Calculated properties

According to r2SCAN meta-GGA, D03 NiFe$_3$(111) surface has a specific surface energy of 2.59 J m-2.

According to r2SCAN+U, Cr2ZrO4 [I41/a] has a bulk modulus B of 204 GPa.

According to r2SCAN meta-GGA, orthorhombic MgLaSi$_2$ [Cmcm, orthorhombic] has a cell volume per atom of 21.6 Å3/atom.

According to the relaxation of a second structure type (r2SCAN), chalcopyrite ZnGeP$_2$ has a DFT band gap in the α-NaFeO$_2$-type structure of 0.00 eV.

At the r2SCAN meta-GGA level, GaCrCo$_2$ Heusler alloy shows a bulk modulus B of 217 GPa.

According to r2SCAN meta-GGA, NaHF2 [R-3m] has a calculated band gap of 7.81 eV.

According to r2SCAN meta-GGA, hexagonal NbKSe$_2$ [P6$_3$/mmc, hexagonal] has a mass per unit volume of 5.26 g/cc, a formation energy with respect to competing phases of 31 meV atom⁻¹ and an atomisation energy per atom of 4.26 eV atom⁻¹.

At the r2SCAN meta-GGA level, trigonal InCo$_3$Fe$_2$ [P-3m1, trigonal] shows a calculated band gap of 0.00 eV.

According to r2SCAN meta-GGA, tetragonal Ag$_2$CaF$_8$(112) surface [P4/mcc, tetragonal] has an ionisation energy of 9.17 eV.

According to r2SCAN meta-GGA, monoclinic BaGe$_2$NbN$_5$ [P2$_1$/c, monoclinic] has a formation enthalpy of -0.70 eV atom⁻¹.

At the r2SCAN meta-GGA level, orthorhombic Sc$_2$Te$_3$(001) surface [Fddd, orthorhombic] shows a specific surface energy of 0.36 J m-2.

According to r2SCAN+rVV10, monoclinic Pt$_9$SiP$_{20}$ [P2$_1$/c, monoclinic] has a calculated band gap of 0.44 eV.

According to G₀W₀@r2SCAN, triclinic In$_3$Sc$_3$N$_2$O$_2$F$_{20}$ [P-1, triclinic] (start: r²SCAN) has a lowest direct QP gap from one-shot GW starting from r2SCAN of 6.97 eV and a lowest direct bandgap relative to the fundamental bandgap (one-shot GW from r2SCAN) of 0.00 eV.

At the r2SCAN+U level, triclinic HfMnLaO$_5$ [P1, triclinic] shows a mass per unit volume of 7.11 g/cc and a formation energy with respect to competing phases of 66 meV atom⁻¹.

At the r2SCAN meta-GGA level, cubic BeB$_3$N$_4$ [P-43m, cubic] shows a formation enthalpy of -1.01 eV atom⁻¹.

At the r2SCAN+rVV10 level, monoclinic SnTi$_2$O$_6$ [P2$_1$/c, monoclinic] shows a mass per unit volume of 5.32 g/cc, a formation energy with respect to competing phases of 10 meV atom⁻¹ and an atomisation energy per atom of 6.27 eV atom⁻¹.

According to r2SCAN meta-GGA, orthorhombic Al$_2$FeMn [Pmmm, orthorhombic] has a formation enthalpy of -0.26 eV atom⁻¹.

According to r2SCAN meta-GGA, monoclinic SnMgO$_3$ [C2/m, monoclinic] (NM calculation) has a cell volume per atom of 12.2 Å3/atom.

At the DFT (PBEsol) level, tetragonal Be$_3$Fe$_4$Si(105) surface [I4/mcm, tetragonal] shows a specific surface energy of 2.88 J m-2.

At the G0W0 with spin-orbit coupling level, trigonal In$_2$SeS [P3m1, trigonal] shows a calculated band gap of 1.39 eV.

According to r2SCAN meta-GGA, monoclinic PdFe$_6$ [C2/m, monoclinic] has a maximum atomic magnetic moment μ$_{max}$ of 3.00 μB, a J$_s$ of 2.31 T, an unsigned degree of spin polarisation at E$_F$ of 39 % and a lowest energy among non-FM spin configurations, referenced to FM of 128 meV per magnetic atom.

At the r2SCAN meta-GGA level, orthorhombic FeLa$_2$Si$_4$ [Amm2, orthorhombic] shows a modulus of rigidity (G) of 45 GPa and a Young modulus of 114 GPa.

At the r2SCAN meta-GGA level, monoclinic PtNi$_3$Si$_4$ [P2$_1$/m, monoclinic] shows a magnetization M of 0.00 μB/atom.

According to r2SCAN meta-GGA, rhombohedral Fe$_9$Zr$_2$Th(10-14) surface [R-3m, rhombohedral] has a specific surface energy of 2.32 J m-2.